First-principles data

Y8ZnP3Te4 [No. 166] by r2SCAN+rVV10 -> ρλ along the worst axis 43.4 ×10⁻¹⁶ Ω m²
Zr-Pd-Zn compound Zr2PdZn [No. 123] by DFT-r2SCAN -> ρλ along the worst axis 13.6 ×10⁻¹⁶ Ω m²
Sr3Sb5 (strontium antimonide) [No. 2] by r2SCAN+rVV10 -> ρλ along the worst axis 114 ×10⁻¹⁶ Ω m²
Sr-Au-Ga compound Sr3Au8Ga3 [No. 12] by DFT-r2SCAN -> ρλ along the worst axis 26.8 ×10⁻¹⁶ Ω m²